Cd1 Hg1 Te4 Zn2 (space group No. 6) was studied in HSE12 (remark: doubtful: it includes the strain energy of another functional's geometry), where its alloy formation enthalpy from the Pmm2 parent compounds HgZn<sub>3</sub>Te<sub>4</sub> and HgCd<sub>3</sub>Te<sub>4</sub> equals 4.166 meV per atom.